First-principles data

Compound & Space group & Case & Functional & Result \\
\hline
NbAu2Zn3 & P4/mmm & (110) surface, 8.1 Å film & r2SCAN+SOC & electron work function 4.5 eV \\
BaSr$_{4}$Zn (101) surface & P4/mmm & 11.6 Å thin film & hybrid DFT (HSE06) & average DOS within approximately ±0.2 eV of the Fermi level 1.143 states/eV per atom \\